First-principles data

Task: estimate the LAK result for Sn2PbCdS4 [P4/mmm] (remark: doubtful: it includes the strain energy of another functional's geometry).
Answer: Sn3CdS4–Pb3CdS4 mixing energy (Pm-3m endmembers as reference) 2.323 meV per atom